Calculated properties

* Ni2PdZrSi4 (Pm): DFT (PBEsol) R(589 nm) 54.60 %, RI at 589 nm 3.452, extinction coefficient at 589 nm 3.255, RI at 193 nm 1.684, extinction coefficient at 193 nm 2.569
* V2Sn (Cmcm): DFT (PBEsol) (remark: doubtful: two programs disagree under PBEsol) R(589 nm) 54.59 %, extinction coefficient at 589 nm 3.192
* Cu4O3 (I41/amd): DFT (PBEsol) (remark: doubtful) R(589 nm) 26.55 %, RI at 589 nm 2.314, extinction coefficient at 589 nm 1.272, RI at 193 nm 1.126, extinction coefficient at 193 nm 1.354
* Bi2S2Te (I4/mmm): SCAN+rVV10 R(589 nm) 57.29 %, RI at 589 nm 4.992, extinction coefficient at 589 nm 3.293, RI at 193 nm 1.166, extinction coefficient at 193 nm 1.752
* Ge2SiN4 (I-42d): G0W0+BSE R(589 nm) 14.43 %, RI at 589 nm 2.225
* Sn6S2PoTe3 (C2/m), +2.25% [010] uniaxial strain: DFT (PBEsol) R(589 nm) 72.29 %, extinction coefficient at 589 nm 5.538, RI at 193 nm 1.266, extinction coefficient at 193 nm 1.937
* Nb3Ru (Pm-3n): MS2 R(589 nm) 68.36 %, RI at 589 nm 4.084, extinction coefficient at 589 nm 5.077, RI at 193 nm 1.228, extinction coefficient at 193 nm 2.959
* Al3Zr2 (Fdd2): LAK R(589 nm) 50.70 %, RI at 589 nm 3.259, extinction coefficient at 589 nm 2.881, RI at 193 nm 1.734, extinction coefficient at 193 nm 2.648
* Al4CuAg3 (Pmmm): DFT (r2SCAN) R(589 nm) 80.06 %, RI at 589 nm 1.334, extinction coefficient at 589 nm 4.617, extinction coefficient at 193 nm 1.670
* MnPb3O8 (R-3m): rev-vdW-DF2 R(589 nm) 30.75 %, RI at 589 nm 3.270, extinction coefficient at 589 nm 0.810, RI at 193 nm 1.751, extinction coefficient at 193 nm 1.136
* PbPd5Sb (P4/mmm): DFT (PBEsol) R(589 nm) 65.98 %, extinction coefficient at 589 nm 3.997, RI at 193 nm 1.276, extinction coefficient at 193 nm 1.767
* Rb2TeO2F4 (I4/m), -2.25% [100] uniaxial strain: HLE16 R(589 nm) 3.594 %, RI at 589 nm 1.468, extinction coefficient at 589 nm 0.000, RI at 193 nm 0.836, extinction coefficient at 193 nm 0.740
* SrPtGa (P213): DFT (PBEsol) R(589 nm) 48.77 %, RI at 589 nm 2.471, extinction coefficient at 589 nm 2.692, RI at 193 nm 1.437, extinction coefficient at 193 nm 1.430
* NiV2Si2 (P4/mbm): DFT (PBEsol) R(589 nm) 50.87 %, RI at 589 nm 3.170, RI at 193 nm 2.393, extinction coefficient at 193 nm 2.070
* MoTaN (P4/nmm): rSCAN R(589 nm) 48.89 %, RI at 589 nm 3.635, extinction coefficient at 589 nm 2.640, RI at 193 nm 1.563, extinction coefficient at 193 nm 2.769
* PdLa2As2 (P63/mmc), at a pressure of 1.5 GPa: AM05 R(589 nm) 39.86 %, RI at 589 nm 3.544, extinction coefficient at 589 nm 1.710, RI at 193 nm 1.621, extinction coefficient at 193 nm 2.243
* TaMoTiC3 (C2): DFT (r2SCAN) R(589 nm) 42.12 %, RI at 589 nm 2.549, extinction coefficient at 589 nm 2.240, RI at 193 nm 2.156, extinction coefficient at 193 nm 2.365
* Mn2SeTe (Pmmn), lattice fixed to that of Cd2SeTe: DFT (r2SCAN) R(589 nm) 33.78 %, RI at 589 nm 3.763, extinction coefficient at 589 nm 0.212, RI at 193 nm 1.555, extinction coefficient at 193 nm 1.714
* B19 PtTi, +3% [010] uniaxial strain: DFT (r2SCAN) R(589 nm) 48.31 %, RI at 589 nm 3.230, extinction coefficient at 589 nm 2.665, RI at 193 nm 1.572, extinction coefficient at 193 nm 2.487
* Ti3TaC2Ge2 (Pmm2): WC R(589 nm) 47.59 %, RI at 589 nm 3.685, extinction coefficient at 589 nm 2.485, RI at 193 nm 1.454, extinction coefficient at 193 nm 2.459
* BF2 (P42/mnm): rev-vdW-DF2 R(589 nm) 5.427 %, RI at 589 nm 1.336, extinction coefficient at 589 nm 0.440, RI at 193 nm 1.387, extinction coefficient at 193 nm 0.198
* Zr2OF5 (Imm2), on the lattice of Ti2OF5: DFT (PBEsol) R(589 nm) 0.982 %, RI at 589 nm 1.205, extinction coefficient at 589 nm 0.077, RI at 193 nm 1.831, extinction coefficient at 193 nm 0.678
* stannite SnHgCu2Se4 (I-42m), (001) biaxial strain, ε = +1%: DFT (PBEsol) R(589 nm) 30.12 %, RI at 589 nm 2.860, extinction coefficient at 589 nm 1.213, RI at 193 nm 1.860, extinction coefficient at 193 nm 1.968
* CuPN2 (I-42d), uniaxial ε_[001] = -2.4%, ε⊥ = 0: HSE06+BSE R(589 nm) 17.20 %, RI at 589 nm 2.417
* SbNO2F6 (Cmmm): r2SCAN+D3(BJ) R(589 nm) 4.736 %, RI at 589 nm 1.556, extinction coefficient at 589 nm 0.000, RI at 193 nm 1.825, extinction coefficient at 193 nm 0.061
* Ga2GeSe5 (Cmcm): DFT (PBEsol) R(589 nm) 36.78 %, RI at 589 nm 3.414, extinction coefficient at 589 nm 1.455, RI at 193 nm 1.501, extinction coefficient at 193 nm 1.679
* Ga2HgRhSr (P4/mmm): DFT (PBEsol) R(589 nm) 48.00 %, RI at 589 nm 3.165, RI at 193 nm 0.985, extinction coefficient at 193 nm 1.739
* AlTlPAs (I41md), lattice fixed to that of InAlPAs: DFT (PBEsol) R(589 nm) 58.16 %, RI at 589 nm 3.572, extinction coefficient at 589 nm 3.640, RI at 193 nm 1.045, extinction coefficient at 193 nm 2.562
* TlFeO3 (R-3), sheared by +1.5% between the [1-100] and [11-20] axes: DFT (r2SCAN) R(589 nm) 40.29 %, RI at 589 nm 3.037, extinction coefficient at 589 nm 2.012, RI at 193 nm 1.365, extinction coefficient at 193 nm 1.600
* AlGa3NAs3 (R3m): DFT (r2SCAN) R(589 nm) 28.87 %, RI at 589 nm 3.286, extinction coefficient at 589 nm 0.329, RI at 193 nm 1.744, extinction coefficient at 193 nm 2.554
* Au6PdMg (I4/mmm), (001) biaxial strain, ε = -1.6%: DFT (PBEsol) R(589 nm) 61.94 %, RI at 589 nm 1.829, extinction coefficient at 589 nm 3.349, RI at 193 nm 1.503, extinction coefficient at 193 nm 1.538
* Zr4TiMg5 (P4/mmm): DFT (r2SCAN) R(589 nm) 63.23 %, RI at 589 nm 3.210, extinction coefficient at 589 nm 4.147, RI at 193 nm 1.888, extinction coefficient at 193 nm 1.767